Calculated properties

formula & case & method & remark & isotropic hyperfine interaction constant of the ¹⁷O nucleus [MHz] & smallest-magnitude ¹⁷O A-tensor principal component [MHz] & ¹⁷O hyperfine principal value (intermediate in magnitude) [MHz] & principal ¹⁷O hyperfine coupling constant of largest magnitude [MHz] \\
\hline
amorphous InGaZnO4 of low density (5.24 g/cm³) & O atom (neighbours Ga at 1.82 Å (which has 4 O), Zn at 1.90 Å (4 O), In at 2.15 Å (5 O); 2.56 Å from the defect) at interstitial H (charge 0; as H on metal; nearest metals Zn at 1.8 Å, In at 2.7 Å, In at 3.0 Å, Zn at 3.4 Å and Zn at 3.5 Å) & HSE06 on r2SCAN geometries & a learned potential made the glass; this form is never the stable one in HSE06 & -36.6 & -21.8 & -22.1 & -66.0 \\